Simulation summary

Task: estimate the DFT (r2SCAN) result for TlBi4F13 (I-4, No. 82).
Answer: E_hull 0.0 meV atom⁻¹, atomization energy per atom 3.80 eV/atom, crystallographic density D_x 7.95 g/cm3 and ΔH_f (incl. SOC) -2.401 eV/atom

Q: What does DFT (r2SCAN) give for NbNi4Zn5 (P4/mmm, No. 123)?
A: The unscreened intraband plasma energy is 4.56 eV, the smallest principal Drude plasma energy ħω_p is 3.97 eV, the position of the lowest plasmon resonance is 15.40 eV, the localized surface plasmon resonance quality factor −ε_1/ε_2 at 633 nm is 0.46, the fraction of incident sunlight absorbed by an opaque specimen is 37 % and the T_lum (film thickness 10 nm) is 34 %.